DFT results

| Compound | Symmetry | System | Theory | Remark | Result |
|---|---|---|---|---|---|
| Ba8Sr7Bi8In8RhO48 (010) | P1, #1 | - | DFT-r2SCAN | - | E_surf 0.94 J/m2 |
| Na2Zn2S3 (10-2) | P21/c, #14 | - | DFT-r2SCAN | - | E_surf 0.32 J/m2 |
| ZnIn2SnO6 | R3 | Fe on Sn's site | the study of a defect (r²SCAN, against HSE06's band edges) | - | defect formation energy E_f (EF at midgap, most favorable chemical potentials) 0.57 eV |
| ordered Mg0.25Cd0.75S | P-43m, #215 | Mg-site Tl | the study of a defect in DD-RSH-CAM (with r²SCAN+rVV10's lattice and size correction) | - | DD-RSH-CAM donor transition level below the conduction band minimum 0.74 eV; defect acceptor level above the VBM (DD-RSH-CAM) 2.82 eV; DD-RSH-CAM depth of the defect's deepest level from the nearer band edge 0.74 eV |
| Zn3Al2S6 | R3, #146 | - | r²SCAN+rVV10 | - | net spin moment 0.00 μB per atom |
| ZnO | F-43m, #216 | - | DD-r²SCANH with spin-orbit coupling | - | difference between the lowest direct and fundamental band gaps (E_dir − Eg) in DD-r2SCANH 0.00 eV |
| Ti5Mo | P-1, #2 | species: CH4 | DFT-r2SCAN | - | exothermicity of the CH4 uptake reaction 4.62 eV per molecule; first-step CH4 uptake by mass 3.6 % |
| MoP2O7 | C2, #5 | - | r²SCAN+U | - | density 3.71 g cm⁻³; energy relative to competing phases 20 meV atom⁻¹ |
| LaSnBi | Cmcm | - | r²SCAN+rVV10, for its lowest face | - | γs 0.88 J/m2; electron work function 3.78 eV |
| YCuPb (20-23) | P63mc, #186 | - | DFT-r2SCAN | - | E_surf 1.23 J/m2 |
| ordered VSe1.5S0.5 | P-6m2, #187 | - | r²SCAN+rVV10 | the magnetic order is undecided | largest atomic magnetic moment 1.02 Bohr magnetons; μ_0M_s 0.00 T; magnitude of the spin polarization at the Fermi level 18 %; E(lowest non-FM order) − E(FM) -1 meV per magnetic atom |
| SrZnNi(PO4)2 | P-1, #2 | - | r²SCAN+U | - | formation energy per atom -2.51 eV per atom |
| Li4Cu3Ni3Te2O16 | C2, #5 | - | DFT-r2SCAN | - | formation energy per atom -1.28 eV per atom |
| Ti2GeSi3 | C2221 | dilute Ir solute | DFT-r2SCAN | - | Ir solution energy E_sol -0.58 eV; enthalpy of solution of Ir at saturation 1.11 eV; ΔV_rel(Ir) -4.3 Å^3 |
| Ag7CoSb8S8 | P1 | - | r²SCAN+rVV10 | - | largest atomic magnetic moment 1.76 Bohr magnetons; μ_0M_s 0.00 T; E(lowest non-FM order) − E(FM) -6 meV per magnetic atom |
| LiV4O10 | P1, #1 | - | r²SCAN+U | - | volume per atom 14.0 Å3/atom |